Compound  Space group  Theory  Remark  Net magnetic moment [μB per atom]
rhombohedral AlGeTe  No. 166  r2SCAN+rVV10  -  0.00
monoclinic CrSbSe$_4$  No. 10  r2SCAN+rVV10  the magnetic order is undecided  0.00